First-principles data

| formula | space group | case | method | volume [Å³/atom] |
|---|---|---|---|---|
| Ru2PtAg | P3m1 | at a pressure of 4 GPa | PET-MAD-S 1.6 (machine-learned potential) | 14.6 |
| beta-MnAu | - | - | SevenNet-l3i5 (machine-learned potential) | 16.8 |
| IrMoO5 | Pmma | - | optB88-vdW | 11.7 |
| SnGeSi4 | P3m1 | uniaxial strain ∥ [1-100]: -0.75% | PBE | 23.2 |